{"compound": "barium zinc sulfide (Ba2ZnS3)", "space_group": "Pnma, No. 62", "method": "r2SCAN+rVV10", "mean phonon frequency (Ba) [cm-1]": 91, "mean phonon frequency (Zn) [cm-1]": 144, "mean phonon frequency (S) [cm-1]": 211}
{"compound": "Nd3Si2O8Cl", "space_group": "C2/c", "method": "r2SCAN", "mean phonon frequency (Nd) [cm-1]": 134, "mean phonon frequency (Si) [cm-1]": 601, "mean phonon frequency (O) [cm-1]": 472, "mean phonon frequency (Cl) [cm-1]": 164}
{"compound": "BaGeTeO6", "space_group": "P312, No. 149", "method": "r2SCAN", "mean phonon frequency (Ba) [cm-1]": 96, "mean phonon frequency (Ge) [cm-1]": 278, "mean phonon frequency (Te) [cm-1]": 259, "mean phonon frequency (O) [cm-1]": 473}
{"compound": "Mn3TiS6", "space_group": "R3", "method": "r2SCAN", "mean phonon frequency (Mn) [cm-1]": 169, "mean phonon frequency (Ti) [cm-1]": 180, "mean phonon frequency (S) [cm-1]": 219}
{"compound": "Sr3Te2Se", "space_group": "P-3m1, No. 164", "method": "r2SCAN+rVV10", "mean phonon frequency (Sr) [cm-1]": 110, "mean phonon frequency (Te) [cm-1]": 93, "mean phonon frequency (Se) [cm-1]": 113}
{"compound": "Sn2La2O7 pyrochlore", "method": "r2SCAN", "mean phonon frequency (La) [cm-1]": 137, "mean phonon frequency (Sn) [cm-1]": 210, "mean phonon frequency (O) [cm-1]": 410}
{"compound": "SrMgCrP2O8", "space_group": "P-1, No. 2", "method": "r2SCAN+U", "mean phonon frequency (Sr) [cm-1]": 130, "mean phonon frequency (Mg) [cm-1]": 279, "mean phonon frequency (Cr) [cm-1]": 250, "mean phonon frequency (P) [cm-1]": 640, "mean phonon frequency (O) [cm-1]": 509}
{"compound": "NaCl-type CeN", "method": "r2SCAN", "mean phonon frequency (Ce) [cm-1]": 136, "mean phonon frequency (N) [cm-1]": 289}